First-principles data

With rVV10, we obtain for a sheet of 2H-NbTe₂ (1 layer) a density of states within about 0.2 eV of the Fermi energy of 1.089 states/eV per atom. Calculations on RbInPo (Cmcm) with GGA-PBEsol yield an E_f of -0.5 eV per atom. With r2SCAN+D3(BJ)-ATM, we obtain for Y2PtZn3 (Pmm2) a density of states within about 0.4 eV of the Fermi energy of 0.584 states/eV per atom. Calculations on a Sc_Cu center in T′-La₂CuO₄ (I4/mmm) (1 in 5) with GGA-PBEsol yield a substitutional energy of -5.5 eV. Calculations on a Sb_S center in orthorhombic GaSF (Pnnm) (1 in 8) with HSE06+D3 yield a theoretical maximum gap around the Fermi energy of 1.398 eV, a theoretical energy gap between occupied and unoccupied states of 1.398 eV, a net spin magnetization integrated over the cell of 1 Bohr magnetons and a maximum site-projected spin moment of 0.530 Bohr magnetons. With SOGGA, we obtain for Ba2UMnS6 (Fm-3m) a maximum site-projected spin moment of 3.759 Bohr magnetons. With r2SCAN meta-GGA, we obtain for cubic Mn₃Pt(311) surface (Pm-3m) (6.5 Å film) (remark: doubtful) a work function φ of 3.8 eV. With r2SCAN meta-GGA, we obtain for Sr substituting for La (9-fold site) in La3Al2O7 (I4/mmm) (1 in 12) (remark: doubtful) a density of states within about 0.4 eV of the Fermi energy of 0.135 states/eV per atom. With HSE06 hybrid DFT, we obtain for monoclinic Nb₂Te (C2/m) a theoretical energy gap of 0.0 eV. Calculations on tetragonal Y₅PtS₄ (I4/mmm) with GGA-PBEsol yield a density of states within about 0.2 eV of the Fermi energy of 0.523 states/eV per atom, a Voigt–Reuss–Hill shear modulus of 45.88 GPa, a polycrystalline Young's modulus (Hill) of 118.8 GPa, a C11 of 154.3 GPa, a C12 of 102.6 GPa and a C13 of 41.33 GPa. Calculations on rhombohedral CoSnF₆(10-10) surface (R-3) (6.0 Å film) with r2SCAN meta-GGA yield an electron affinity χ of 5.7 eV. Calculations on CrSi2-type TaGe₂(0001) surface (11.2 Å film) with GGA-PBEsol yield a density of states within about 0.2 eV of the Fermi energy of 0.722 states/eV per atom.